{"formula": "Hf₂Ti₃CN₄", "sg": "I4mm", "case": "(110) slab, 6.5 Å film", "xc": "PET-OMat-S (machine-learned potential)", "surface formation energy [J m⁻²]": 1.2}